Compound & Theory & Remark & −log K$_{a}$ at 25 °C & Standard Gibbs energy of reaction (Δ$_{r}$G°) at 25 °C [kJ/mol] \\
\hline
acid–base equilibrium [MoF(H$_{2}$O)$_{5}$]²⁺ ⇌ H⁺ + [MoF(OH)(H$_{2}$O)$_{4}$]⁺ in aqueous medium & ωB97M-V/SMD//B3LYP-D4 with no outer waters and a literature proton hydration energy & this method missed its lab check; the method's mean absolute error on like measurements is 4.1 log units & 1.0 & 5.8 \\